First-principles data

When interstitial P in the Nb(110) subsurface (1.6 P atoms/nm², most stable site 2.15 to 4.3 Å deep) is calculated with BEEF-vdW on rescaled rev-vdW-DF2 geometries (remark: the same calculation in rev-vdW-DF2 missed its lab check on pure metals), the energy of absorption per P atom from PH3 gas with release of 3/2 H2 gas (negative if exothermic) is -0.11 eV and the energy with respect to surface-adsorbed P is 2.06 eV.
When interstitial Si in the Pd(111) subsurface (1.7 Si atoms/nm², most stable site 2.15 to 4.3 Å deep) is calculated with r2SCAN+rVV10 on rescaled rev-vdW-DF2 geometries (remark: the same calculation in rev-vdW-DF2 missed its lab check on pure metals; metastable, as a structure with a displaced host atom lies lower), the absorption energy (Si taken from solid Si, negative if exothermic) is -0.79 eV and the energy with respect to surface-adsorbed Si is 0.57 eV.
We ran r2SCAN+rVV10 on rescaled rev-vdW-DF2 geometries on interstitially dissolved subsurface C in TiN(100) (1.4 C atoms/nm², most stable site up to 2.15 Å deep) (remark: the same calculation in rev-vdW-DF2 missed its lab check on pure metals; a host atom moved far off its site) and found that its C absorption energy relative to CH4(g) − 2 H2(g) (negative if exothermic) is 2.83 eV.
We ran BEEF-vdW on rescaled rev-vdW-DF2 geometries on subsurface interstitial O under the Ru(10-11) surface (1.5 O atoms/nm², most stable site up to 2.15 Å deep) (remark: the same calculation in rev-vdW-DF2 missed its lab check on pure metals) and found that its absorption energy E_abs (O from gaseous H2O minus H2, negative values exothermic) is 2.62 eV and its energy with respect to surface-adsorbed O is 3.09 eV.
When subsurface interstitial Si under the N-terminated ε-TaN(10-11) surface (1.2 Si atoms/nm², most stable site 2.15 to 4.3 Å deep) is calculated with RPBE on rescaled rev-vdW-DF2 geometries (remark: the same calculation in rev-vdW-DF2 missed its lab check on pure metals; a host atom moved far off its site; metastable, as a structure with a displaced host atom lies over 1 eV lower), the absorption energy (Si taken from solid Si, negative if exothermic) is 7.42 eV and the energy with respect to surface-adsorbed Si is 7.70 eV.